Simulation summary

According to r²SCAN+rVV10, HBr on alpha-cristobalite SiO2(101) bearing 4.9 surface Si-H bonds per nm² (intact molecule, surface coverage 0.61 nm^-2) has a shortest hydrogen bond donated by the adsorbate's Br-H group, H···O distance of 2.05 Å and a largest Δd(Br-H) on adsorption of 0.011 Å. According to r²SCAN+rVV10, adsorbed MoCl5 on θ-phase TaN(0001) with every next-layer N site taken by NH (intact molecule, surface coverage 1.12 nm^-2) (remark: the program warned about an electronic state; an idealized termination) has a min. d(H···Cl), H-bond with surface N-H as the donor of 2.44 Å and a largest Δd(Mo-Cl) on adsorption of 0.093 Å. At the r²SCAN+rVV10 level, SiMe3(NMe2) adsorbed on AlN(10-10), with one NH2 on each top Al and one H on each top N (intact molecule, surface coverage 1.08 nm^-2) shows a minimum H-bond length, surface N-H···N (H···acceptor distance) of 2.27 Å. At the r²SCAN+rVV10 level, pyridine adsorbed on β-Si3N4(10-10) with 4.5 NH2 and 4.5 NH per nm² (intact molecule, surface coverage 0.76 nm^-2) shows a minimum H-bond length, surface N-H···N (H···acceptor distance) of 2.19 Å.